Calculated properties

CrO [P42/m], transition: Curie; r²SCAN linear response; linear-response Curie–Weiss temperature ΘCW -877 K
Na2MnIrO6 [R3], transition: Néel; PBE+U linear response; linear-response Curie–Weiss temperature ΘCW -603 K; magnon bandwidth from linear-response theory 100 meV; magnon velocity from linear response 28.0 km s⁻¹
BaCoMnOS2 [P21/m], transition: Néel; r²SCAN linear response; linear-response Curie–Weiss temperature ΘCW -1060 K; magnon bandwidth from linear-response theory 93 meV; magnon velocity from linear response 33.7 km s⁻¹